DFT results

Ba2NH (space group R-3m), N-site Si by r2SCAN with HSE06 band edges -> number of unpaired electrons in the +2 charge state 1, number of unpaired electrons in the +1 charge state 0.00, number of unpaired electrons in the -1 charge state 0.00
GaAl3N4 (space group P-43m), N on Ga's site by r2SCAN with HSE06 band edges -> number of unpaired electrons in the +2 charge state 0.00, number of unpaired electrons in the +1 charge state 1, number of unpaired electrons in the 0 charge state 0.00, number of unpaired electrons in the -1 charge state 1, number of unpaired electrons in the -2 charge state 0.00
normal spinel TiMg2O4, Ti-site Nb by r2SCAN with HSE06 band edges -> number of unpaired electrons in the +1 charge state 0.00, number of unpaired electrons in the 0 charge state 1, number of unpaired electrons in the -1 charge state 2
K4GeSe4 (space group P-43n), Ge vacancy, site 6c at 0.25 0.5 0 by r2SCAN+rVV10 with HSE06 band edges (remark: further charges may be stable) -> number of unpaired electrons in the +2 charge state 0.00, number of unpaired electrons in the +1 charge state 1, number of unpaired electrons in the 0 charge state 0.00, number of unpaired electrons in the -2 charge state 0.00